First-principles data

Formula, Case, Functional, Remark, Intrinsic coercive field from the path's steepest slope (forward) [MV/cm], Intrinsic coercive field from the path's steepest slope (backward) [MV/cm]
polar orthorhombic (Pca21) Hf0.5Zr0.5O2 with Ce on 6.25% of the cation sites, "stress-free, one quasi-random Hf15Zr15Ce2O64 cell, uniform polarization reversal with oxygen crossing the cation planes, through Pbcm", GGA-PBEsol, the same calculation in r2SCAN+rVV10 missed its lab check; real films switch at far lower fields, 15.8, 15.8
polar o-Hf0.5Zr0.5O2 co-doped on the cation sublattice with In (3.12%) and Ta (3.12%), "stress-free, one quasi-random Hf15Zr15InTaO64 cell, uniform polarization reversal with oxygen crossing the cation planes, through Pbcm", GGA-PBEsol, the same calculation in r2SCAN+rVV10 missed its lab check; real films switch at far lower fields, 16.3, 16.4